r2SCAN+rVV10 predicts that BaGa2Te4 in Cccm, orthorhombic has a mean atomic volume of 34.9 Å³/atom.
r2SCAN+rVV10 shifted to the HSE06 gap gives La2NI3 in C2/m, monoclinic a long-wavelength index of refraction of 2.26, a high-frequency dielectric constant ε_∞ of 5.10, a refractive index at 589 nm of 2.39, a double refraction at long wavelengths of 0.075, a birefringence (λ = 589 nm) of 0.079 and a photon energy hν at the 1 per micron onset of direct absorption of 2.49 eV.
r²SCAN gives GdRuSi in P4/nmm, tetragonal a Bader volume averaged over Gd sites of 20.3 Å3, a Bader volume averaged over Ru sites of 18.6 Å3 and a Bader volume averaged over Si sites of 19.9 Å3.
r2SCAN+U predicts that K6MnF8 in Fm-3m has a manganese site moment of 4.29 μ_B.
r2SCAN shifted to the HSE06 gap predicts that LiCd2GaO4 in I-4 has a long-wavelength index of refraction of 1.94, a high-frequency dielectric constant ε_∞ of 3.77, a refractive index at 589 nm of 2.05, a double refraction at long wavelengths of 0.020, a birefringence (λ = 589 nm) of 0.012 and a photon energy hν at the 1 per micron onset of direct absorption of 2.58 eV.
r²SCAN predicts that MnFeGa in Pnma, orthorhombic has a Ga 4p orbital occupancy per atom of 2.7 and a mean energy of the filled gallium 4p states measured from the Fermi level of -3.61 eV.
r²SCAN gives SrAg3Ge in I4mm, tetragonal an ε″ (interband, 3 eV) of 9.3 and an ε″ (interband, 5 eV) of 4.2.
r²SCAN predicts that MoAlB4 in Immm has a wavelength of the dip in reflectivity of 460 nm and a reflectivity at the bottom of the spectral dip of 37 %.
r2SCAN+rVV10 predicts that AuI in P42/ncm, tetragonal has an energy separation between the two highest valence bands of 0.00 eV.
r²SCAN gives Y4Mg3Au10 in Cmce, orthorhombic a closest Au–Au contact distance of 2.78 Å, a distance between the nearest magnesium and gold atoms of 2.81 Å and a distance between the nearest yttrium and gold atoms of 2.88 Å.
r²SCAN predicts that BaPd3Al5 in Cmcm has a stiffness coefficient c44 of 26.8 GPa, a stiffness coefficient c55 of 34.1 GPa and a stiffness coefficient c66 of 47.3 GPa.
r²SCAN predicts that LaPd6Sn in P4/mmm, tetragonal has a stiffness coefficient c11 of 189 GPa, a stiffness coefficient c12 of 100 GPa, a stiffness coefficient c13 of 115 GPa, a stiffness coefficient c33 of 189 GPa, a stiffness coefficient c44 of 58.7 GPa and a stiffness coefficient c66 of 44.6 GPa.